Pb substituting for Si at the (0001) stacking fault, (4,1) in Zhdanov notation, in silicon carbide (P63mc) (4H polytype, Zhdanov numbers counted towards the Si face, charge 0, relative to its hexagonal site in the bulk) was studied in HSE06 on r2SCAN geometries (VASP) (remark: not checked against measurements), where its E_site at d = 0.3 Å from the fault center (cation-face side, cubic layer) equals 0.049 eV, its site energy at 2.2 Å from the fault center toward the anion face (cubic stacking) equals 0.046 eV and its site energy ΔE in a hexagonal (h) stacking environment, 2.8 Å from the centre of the planar defect towards the cation-terminated face equals 0.001 eV.